Simulation summary

| Compound | Symmetry | System | Method | Electron ⟨v⟩ over the first 50 nm travelled at F = 100 kV/cm [10⁷ cm/s] | Monte Carlo electron mobility along the field [cm² V⁻¹ s⁻¹] |
|---|---|---|---|---|---|
| Cd<sub>4</sub>SeTe<sub>3</sub> | Pmm2 | bands: hse06, direction: fastest, kelvin: 300, field: 100, length: 50 | ensemble Monte Carlo (on r2SCAN's valleys corrected by HSE06) | 4.01 | 1300 |
| BCa<sub>3</sub>N<sub>3</sub> | P4/mmm | bands: hse06, direction: fastest, kelvin: 300, field: 100, length: 50 | ensemble Monte Carlo (on r2SCAN's valleys corrected by HSE06) | 0.89 | 150 |